compound; symmetry; theory; volume [Å³ per atom]
Mn2Sc2GeSiC; Cm; r²SCAN; 14.8
CrTi4Sb2; I4/mcm; r²SCAN; 19.1
Be2MgBaCl8; R-3; r²SCAN; 22.1
Pt8YLa3; R3m; r²SCAN; 19.6
AlNi3Si; C2/m; r²SCAN; 11.1
PtFrIO6; P312; r²SCAN; 18.3
Ba3TaN3Cl2; P63cm; r²SCAN; 23.4
Sn2ZnAuSr; I-4m2; r²SCAN; 24.9
Rh5Zr; Cmmm; r²SCAN; 14.8
ZnFeCaP; P4/nmm; r²SCAN; 18.8
Bi5In3Ba2; Ibam; r²SCAN+rVV10; 35.5
Ru2PrGe2; I4/mmm; r²SCAN; 18.5
ZnPt3La2P4; P-4m2; r²SCAN; 18.1
SnPbSrBr6; P42nm; r²SCAN+rVV10; 37.4
Ce3SbSe2; P-3m1; r²SCAN+rVV10; 29.2
Pt5GaSn; P4/mmm; r²SCAN; 16.8